DFT (r2SCAN) gives Fe7Ni [No. 229] a width of the photon-energy range with indefinite permittivity of 0.00 eV, a chroma in the L*a*b* color space of 4, a CIE 1976 lightness (L*) of 79, a red–green coordinate a* of 0.00, a CIE b* of 4 and a minimum plasma frequency over polarization directions of 5.89 eV.
r2SCAN+rVV10 gives Ti5C4N [No. 166] a width of the photon-energy range with indefinite permittivity of 0.00 eV, a chroma in the L*a*b* color space of 2, a CIE 1976 lightness (L*) of 74, a red–green coordinate a* of -1, a CIE b* of 1 and a minimum plasma frequency over polarization directions of 3.73 eV.